DD-PBE0 on HSE06 geometries gives interstitial W in monoclinic HfO2 (space group P21/c) (charge +1, spin 1/2, about C1 symmetry, nucleus: Hf with 7 O at 2.10 to 2.26 Å and 1 W at 2.84 Å, 2.84 Å from the atom with the most spin) (remark: hardly checked against measurements for such a metal; the isotropic part lacks core polarization) a ¹⁷⁷Hf Fermi contact hyperfine interaction of -5.54 MHz and a dipolar ¹⁷⁷Hf hyperfine coupling constant T (A∥ = a_iso + 2T) of -0.41 MHz.

DD-PBE0 on HSE06 geometries predicts that a vacancy on the Hf sublattice in zircon-type HfO₄Si (charge -3, spin 1/2, about Cs symmetry, nucleus: Hf with 8 O at 2.11 to 2.26 Å, 4.56 Å from the atom with the most spin) (remark: this charge is never the stable one; the isotropic part lacks core polarization) has a ¹⁷⁷Hf Fermi contact hyperfine interaction of -1.46 MHz and a dipolar ¹⁷⁷Hf hyperfine coupling constant T (A∥ = a_iso + 2T) of -0.06 MHz.

DD-PBE0 on HSE06 geometries gives an interstitial H atom in ordered Hf₀.₅Zr₀.₅O₂ (space group Pc) (polar orthorhombic phase, Hf and Zr in alternate (001) planes, charge 0, spin 1/2, about C1 symmetry, nucleus: Hf with 7 O at 2.04 to 2.31 Å and 1 H at 2.41 Å, 3.37 Å from the atom with the most spin) (remark: hardly checked against measurements for such a metal; this charge is never the stable one; the isotropic part lacks core polarization) a ¹⁷⁷Hf Fermi contact hyperfine interaction of -9.14 MHz and a dipolar ¹⁷⁷Hf hyperfine coupling constant T (A∥ = a_iso + 2T) of 1.24 MHz.